Simulation summary

Compound, Symmetry, Case, Method, Volume [Å³/atom]
SrCaTiSnO₆, Pmmm, pressurized to 2.5 GPa, PBEsol, 12
NbMoAs4, Cm, -, PET-MAD-S 1.6 (machine-learned potential), 18